DFT results

Compound, Method, Remark, Result
elementary step CHNH* + * → CH* + NH* on Ru(10-11), harmonic transition-state theory on rev-vdW-DF2, this method missed its lab check on barriers, "log10 of the forward rate coefficient in s⁻¹ at 200 °C 2.9; log10 of the forward rate coefficient in s⁻¹ at 300 °C 4.7; log10 of the forward rate coefficient in s⁻¹ at 400 °C 6.0; log10 of the reverse rate coefficient in s⁻¹ per surface site at 300 °C, for unit coverages of the reacting species -6.1"
surface reaction CHCHCHCH* + O* ⟶ CHCHCHC* + OH* on the Mo(110) slab, harmonic transition-state theory on RPBE//rev-vdW-DF2, -, "log10 of the forward rate constant in site⁻¹ s⁻¹ at 200 °C and unit coverages 0.3; log10 of the forward rate constant in site⁻¹ s⁻¹ at 300 °C and unit coverages 2.5; log10 of the forward rate constant in site⁻¹ s⁻¹ at 400 °C and unit coverages 4.1; log10 of the reverse rate coefficient in s⁻¹ per surface site at 300 °C, for unit coverages of the reacting species 9.2"